Ti2VMo6 (space group C2/m)
functional: r²SCAN
volume magnetization μ_0M: 0.056 T
spin polarization at the Fermi level: -10 %

Co3F8Zn (space group C222)
functional: r2SCAN+U
volume magnetization μ_0M: 0.22 T

CoRuY4 (space group C2/c)
functional: r²SCAN
volume magnetization μ_0M: 0.009 T
spin polarization at the Fermi level: 3 %

CaNi2PaO6 (space group P21)
functional: r2SCAN+U
volume magnetization μ_0M: 0.092 T

Am4AuPd3 (space group Pmm2)
functional: r²SCAN
volume magnetization μ_0M: 1.67 T
spin polarization at the Fermi level: 52 %

Na4Se4V (space group P42/nmc)
functional: r2SCAN+rVV10
volume magnetization μ_0M: 0.052 T
spin polarization at the Fermi level: 100 %

CuF6Ni2 (space group C2/m)
functional: r2SCAN+U
volume magnetization μ_0M: 0.19 T

Br6Cs2Cu2Li (space group C2/m)
functional: r2SCAN+rVV10
volume magnetization μ_0M: 0.035 T
spin polarization at the Fermi level: -100 %

RbPbNpCl6 (space group P-31c)
functional: r2SCAN+U
volume magnetization μ_0M: 0.14 T

Ca2IrO4 (space group P-62m)
functional: r²SCAN
volume magnetization μ_0M: 0.046 T
spin polarization at the Fermi level: -41 %

EuIr2 (space group Fd-3m)
functional: r²SCAN
volume magnetization μ_0M: 1.30 T
spin polarization at the Fermi level: 75 %

F6Ni2Sr (space group P-31m)
functional: r2SCAN+U
volume magnetization μ_0M: 0.37 T

La2Y4Ge3O2 (space group I4/mmm)
functional: r²SCAN
volume magnetization μ_0M: 0.058 T
spin polarization at the Fermi level: 36 %

AuLuNi4 (space group F-43m)
functional: r²SCAN
volume magnetization μ_0M: 0.19 T
spin polarization at the Fermi level: -66 %

BiNp3Rb4S8 (space group R-3m)
functional: r2SCAN+rVV10
volume magnetization μ_0M: 0.31 T

NiO6Pt2 (space group P-31m)
functional: r2SCAN+U
volume magnetization μ_0M: 0.48 T
spin polarization at the Fermi level: -100 %